DFT results

Within revPBE+D3, InGaN₂ (R3m) (+1.5% isotropic strain within the (0001) plane) is found to have an E_strain of 5.133 meV/atom and an average in-plane stress (tensile positive) of 3.850 GPa.
Within DFT-PBEsol, Fe₃Pd₅ (Pm) is found to have a ρ of 10.67 g/cc, a mean nearest-neighbor separation of 2.573 angstrom, a unit cell dimension a of 4.641 angstrom, a b lattice parameter of 2.705 angstrom, a lattice constant c of 8.848 angstrom and a lattice parameter β (conventional cell) of 101.5 degrees.
Within DFT-PBEsol, CsRbSnF₆ (P3m1) ((101̄0)-plane biaxial strain: +2%, cell clamped out of plane) is found to have a mean nearest-neighbor separation of 2.233 angstrom, a shortest Sn–X distance (X in the first shell) of 1.992 angstrom and a maximum first-shell Sn–neighbour separation r_max of 1.996 angstrom.
Within DFT-PBEsol, CoCuSi₂ (Pmc2₁) (+1.5% isotropic strain within the (001) plane) is found to have a density of states within about 0.2 eV of the Fermi energy of 0.319 states/eV per atom and an average in-plane stress (tensile positive) of 3.196 GPa.
Within DFT-PBE, KScRu₂O₆ (Amm2) is found to have a heat of formation of -1.54 eV atom⁻¹.
YSc₃InN₅ (Imm2) (under an applied pressure of 10 GPa) was studied in DFT-PBE, where its calculated minimum direct energy gap equals 0.811 eV.
Within DFT-PBEsol, InGaSb₂ (P3m1) is found to have a mean atomic volume of 31.6 Å3/atom.
CuCo₂Ge₂ (Pmma) (+1.6% isotropic strain within the (100) plane) was studied in MACE-MPA-0 (machine-learned potential), where its E_strain equals 6.087 meV/atom and its average in-plane stress (tensile positive) equals 4.616 GPa.
B2 MnRh was studied in DFT-PBEsol, where its density of states within about 0.2 eV of the Fermi energy equals 0.783 states/eV per atom, its Fermi velocity averaged over the Fermi surface equals 3.837 10⁵ m/s, its spin polarization P close to the Fermi level equals 76.25 % and its maximum site-projected spin moment equals 3.381 μB. Measurements on MnRh (tetragonal CuAu (L1_0) type, P4/mmm) find an ordered moment of 2.3 μB (for Mn, 77 K, neutron diffraction).
Ga₅N₄As (I4̄m2) was studied in AM05, where its heat of formation equals -0.40 eV atom⁻¹.
Within rev-vdW-DF2, cubic nickelous oxide (+0.75% isotropic strain within the (001) plane) (remark: not the ground state) is found to have a net spin moment of 0.67 μ_B/atom.
Within DFT-PBE, FeCoNi2B4 (Pmm2) (Pmm2 order with 60% unlike pairs) is found to have a unit cell dimension a of 2.916 angstrom, a b lattice parameter of 2.998 angstrom, a lattice constant c of 7.307 angstrom, a ρ of 7.161 g/cc and a mean nearest-neighbor separation of 1.955 angstrom.
Within DFT-PBEsol, SnSiO₄ (Cmmm) is found to have a heat of formation of -2.13 eV atom⁻¹.
TiZn3 (Pm-3m) (on the lattice of VZn3) was studied in DFT-PBEsol, where its density of states within about 0.2 eV of the Fermi energy equals 0.720 states/eV per atom, its Fermi velocity averaged over the Fermi surface equals 3.779 10⁵ m/s, its Voigt–Reuss–Hill shear modulus equals 63.43 GPa, its polycrystalline Young's modulus (Hill) equals 167.9 GPa, its C11 equals 195.9 GPa and its C12 equals 139.9 GPa.
MoPt2-type VPt2 (Immm) (+2.4% biaxial strain in the (100) plane, other dimensions held) was studied in DFT-r2SCAN, where its density of states within about 0.2 eV of the Fermi energy equals 0.670 states/eV per atom, its Fermi velocity averaged over the Fermi surface equals 4.890 10⁵ m/s, its E_strain equals 30.34 meV/atom and its average in-plane stress (tensile positive) equals 13.34 GPa.
Within rev-vdW-DF2, PbSnI₆ (R3) ([112̄0] axis strained uniaxially by -1.6%) is found to have a calculated E_gap of 0.52 eV.